Computed values

With r2SCAN, we obtain for MgSn₂Y₃ [Pmmn] (remark: the magnetic order is undecided) a maximum local magnetic moment of 0.19 Bohr magnetons, a magnetization of 0.05 T, an abs((N_↑ − N_↓)/(N_↑ + N_↓)) at E_F of 27 % and an energy of the lowest non-ferromagnetic order relative to the ferromagnetic state of 3 meV per magnetic atom. Calculations on V3Sb2 [P21/m] with r²SCAN+rVV10 yield a maximum local magnetic moment of 1.90 Bohr magnetons, a magnetization of 0.00 T and an abs((N_↑ − N_↓)/(N_↑ + N_↓)) at E_F of 0.00 %. Calculations on Ca₃MoO₅ [P2₁] with r2SCAN yield a maximum local magnetic moment of 0.91 Bohr magnetons, a magnetization of 0.00 T and an energy of the lowest non-ferromagnetic order relative to the ferromagnetic state of -40 meV per magnetic atom. With r²SCAN+rVV10, we obtain for CrCuPt₃S₅ [C2/m] a maximum local magnetic moment of 2.79 Bohr magnetons, a magnetization of 0.00 T and an energy of the lowest non-ferromagnetic order relative to the ferromagnetic state of -2 meV per magnetic atom. Calculations on FeMnPt₂ [P4/mmm] with r2SCAN yield a maximum local magnetic moment of 3.94 Bohr magnetons, a magnetization of 0.00 T, an abs((N_↑ − N_↓)/(N_↑ + N_↓)) at E_F of 0.00 % and an energy of the lowest non-ferromagnetic order relative to the ferromagnetic state of -81 meV per magnetic atom. Calculations on B₃CoFe₃ [Pnma] with r2SCAN yield a maximum local magnetic moment of 2.53 Bohr magnetons, a magnetization of 1.50 T, an abs((N_↑ − N_↓)/(N_↑ + N_↓)) at E_F of 36 % and an energy of the lowest non-ferromagnetic order relative to the ferromagnetic state of 23 meV per magnetic atom. With r2SCAN, we obtain for GaN₆Nb₃ [P3̄m1] (remark: the magnetic order is undecided) a maximum local magnetic moment of 0.08 Bohr magnetons, a magnetization of 0.02 T and an abs((N_↑ − N_↓)/(N_↑ + N_↓)) at E_F of 62 %. With r²SCAN+U, we obtain for Cl₃Cr₂H₃O₃ [Cm] (remark: the magnetic order is undecided) a maximum local magnetic moment of 2.44 Bohr magnetons, a magnetization of 0.45 T and an energy of the lowest non-ferromagnetic order relative to the ferromagnetic state of 0.0 meV per magnetic atom.